Computed values

Within r2SCAN meta-GGA, strontium carbide (Sr6C) (space group P-31m, no. 162) is found to have a theoretical density of 2.71 g/cm3, a cohesion energy of 2.48 eV/atom and a Fermi-level density of states of 0.83 per eV per atom. Within r²SCAN+rVV10, lanthanum molybdenum arsenide (La3MoAs5) (space group P2_1/c, no. 14) is found to have a theoretical density of 6.42 g/cm3, a formation energy ΔEcp relative to the most competing phases of 84 meV atom⁻¹, a cohesion energy of 5.01 eV/atom and a Fermi-level density of states of 0.17 per eV per atom. Within r²SCAN+rVV10, manganese tantalum sulfide (Mn2Ta9S6) (space group P-62m, no. 189) is found to have an average volume per atom of 17.8 Å³ per atom. YGaMoO6 (space group P21/c) was studied in r2SCAN meta-GGA, where its computed Eg (direct) equals 2.52 eV. palladium carbide (Pd2C) (space group C2/m, no. 12) was studied in r2SCAN meta-GGA, where its theoretical density equals 9.47 g/cm3, its formation energy ΔEcp relative to the most competing phases equals 81 meV atom⁻¹, its cohesion energy equals 5.19 eV/atom and its Fermi-level density of states equals 0.26 per eV per atom. PtSi2O6 (space group C2, no. 5) was studied in r2SCAN meta-GGA, where its magnetization M equals 0.00 μB/atom. Within r2SCAN meta-GGA, HgAgSiF7(001) (space group I2_12_12_1, no. 24) (remark: may be polar) is found to have a surface energy γ of 0.41 J m⁻². ZnY2GeO6 (space group P2_1/c, no. 14) was studied in r2SCAN meta-GGA, where its theoretical density equals 5.23 g/cm3, its formation energy ΔEcp relative to the most competing phases equals 67 meV atom⁻¹ and its cohesion energy equals 5.86 eV/atom. calcium aluminum carbide (CaAlC2) (space group P-1, no. 2) was studied in r²SCAN+rVV10, where its theoretical density equals 2.88 g/cm3, its formation energy ΔEcp relative to the most competing phases equals 155 meV atom⁻¹, its cohesion energy equals 5.51 eV/atom and its Fermi-level density of states equals 0.04 per eV per atom. Within HSE06 hybrid DFT, Li2BeSiO4 (space group I-4) is found to have a computed energy band gap of 8.28 eV. molybdenum manganese carbide (Mo3Mn2C) (space group I4/mmm, no. 139) was studied in r2SCAN meta-GGA, where its E_form equals 0.10 eV/atom. Within r2SCAN meta-GGA, the La-Fe-Ir compound La2Fe11Ir6 (space group R-3m, no. 166) is found to have a magnetization M of 1.83 μB/atom. Within r2SCAN meta-GGA, lanthanum magnesium nitride (La2Mg3N4) (space group P3m1, no. 156) is found to have an E_form of -1.10 eV/atom. Within r²SCAN+U+rVV10, nickel cobalt tin oxide (NiCo2SnO6) (space group R-3, no. 148) is found to have a max. atomic moment of 1.64 μ_B, a magnetization of 0.00 T and an E(lowest non-FM order) − E(FM) of -32 meV per magnetic atom. Within r2SCAN meta-GGA, chromium manganese hydride (Cr2Mn3H5) (space group P-3m1, no. 164) is found to have an E_form of 0.01 eV/atom. platinum scandium sulfide (PtSc2S4) (space group P-1, no. 2) was studied in r²SCAN+rVV10, where its theoretical density equals 4.82 g/cm3, its formation energy ΔEcp relative to the most competing phases equals 132 meV atom⁻¹ and its cohesion energy equals 5.43 eV/atom. Within r2SCAN meta-GGA, calcium arsenide (Ca3As2) (space group R-3c, no. 167) is found to have a theoretical density of 2.89 g/cm3, a formation energy ΔEcp relative to the most competing phases of 45 meV atom⁻¹ and a cohesion energy of 3.73 eV/atom. In the lab, Ca3As2 (phase not stated) shows a density of 3.031 g/cm³ (298 K). lead bromide (PbBr2) (space group Fm-3m, no. 225) (type: rutile) was studied in the RPA on a second structure type (on r²SCAN's orbitals), where its RPA relative energy of the rutile structure equals 25 meV atom⁻¹ and its abs(E_RPA − E_RPA(rutile-type)) equals 25 meV atom⁻¹. ordered Ga0.5Al0.5OHF2 (space group Imma, no. 74) was studied in derived from DFT (r²SCAN), where its starting DFT (r2SCAN) gap for G0W0 equals 5.54 eV. manganese aluminum zirconium oxide (MnAlZrO5) (space group P2_1/c, no. 14) was studied in r²SCAN+U, where its theoretical density equals 5.29 g/cm3 and its formation energy ΔEcp relative to the most competing phases equals 81 meV atom⁻¹. Zr3SiO8 (space group I-42m, no. 121) was studied in diffusion Monte Carlo on cohesion (with LDA's fixed nodes, against r²SCAN), where its DMC correction to E_coh equals 0.08 eV/atom. CdBaPF(10-10) (space group P6_3mc, no. 186) was studied in r2SCAN meta-GGA, where its surface energy γ equals 0.53 J m⁻². gold iridium oxide (Au2IrO3) (space group P6/mmm, no. 191) was studied in r2SCAN meta-GGA, where its theoretical density equals 11.73 g/cm3, its formation energy ΔEcp relative to the most competing phases equals 324 meV atom⁻¹, its cohesion energy equals 3.94 eV/atom and its Fermi-level density of states equals 0.32 per eV per atom. ordered InSb0.75As0.25 (space group P-43m, no. 215) was studied in HSE06+D3, where its E_form equals -0.15 eV/atom. A (112) slab of Lu-Ta-Ru-Sn compound LuTaRu4Sn2 (space group P4/mmm, no. 123) was studied in r2SCAN meta-GGA, where its surface energy γ equals 1.79 J m⁻². Within r²SCAN+DMFT at 600 K with a fixed double counting, paramagnetic, the Ti-Nb-Mn compound TiNbMn2 (space group Fm-3m, no. 225) (double counting: fixed, bands: r2scan, kelvin: 600) is found to have an energy gap from paramagnetic DMFT of 0.0 eV, a DFT+DMFT mass enhancement factor of 1.26, a γ per formula unit (DMFT) of 12.4 mJ/(mol K²), a maximum persistent local moment μ_loc (one Cartesian component, paramagnetic DMFT) of 0.18 μ_B and a largest single-axis instantaneous local moment from dynamical mean-field theory of 1.77 μ_B. Within r2SCAN meta-GGA, VO2F (space group P1, no. 1) is found to have an E_form of -2.64 eV/atom. cobalt boride (Co6B) (space group P4/mbm, no. 127) was studied in r2SCAN meta-GGA, where its magnetization M equals 1.43 μB/atom. Mn3InGaAs4 (space group Cmmm) was studied in r²SCAN+rVV10, where its magnetization M equals 0.33 μB/atom. zinc scandium nitride (Zn3Sc2N4) (space group P-3m1, no. 164) was studied in r2SCAN meta-GGA, where its theoretical density equals 5.52 g/cm3, its formation energy ΔEcp relative to the most competing phases equals 17 meV atom⁻¹ and its cohesion energy equals 4.48 eV/atom. Within r²SCAN+U, strontium manganese oxide (SrMn3O4) (space group P4/mmm, no. 123) is found to have an E_form of -2.02 eV/atom. Within r2SCAN meta-GGA, ZrGeSiO6 (space group P312) is found to have a modulus of rigidity of 138 GPa and a Young's modulus of 349 GPa.